Simulation summary

clean c-TaN(100) with a distorted structure, surface Ta atom (bonded to H and 5 N; 0.7 Å below the adsorbate-free surface's top heavy atom; one of 2 alike) beside intact adsorbed SiH2(NEt2)2, coverage 0.65 × 10¹⁴ cm⁻²
functional: RPBE ΔSCF on r2SCAN+rVV10 geometries
remark: its lab check passed, but had no case like this; the thin slab distorts; the surface is metastable, as it has a lower form; the slab is probably too thin, so it may be 0.4 eV off; its calibration, in a metal, may not carry over
Ta 4f7/2 core-level binding energy (CLBE, Fermi-level reference, aligned to one measured peak): 23.60 eV